Simulation summary

TaF5 adsorbed on Ru(0001), with a quarter layer of O in hcp hollows (2×2), coverage 0.99 per nm², intact | r2SCAN+rVV10 | substrate deformation energy E_def,sub 0.25 eV | adsorbate preparation energy 0.93 eV | interaction energy between the deformed adsorbate and the deformed surface -2.85 eV | dispersion component of the adsorption energy from the nonlocal correlation functional -0.44 eV | change in zero-point energy upon adsorption 0.01 eV | highest-frequency harmonic mode of the adsorbate 719 cm^-1